Calculated properties

Within PBEsol, monoclinic tantalum vanadium oxide Ta3VO10 in Pm (6 GPa) is found to have a conduction-band effective mass of 0.71 mₑ.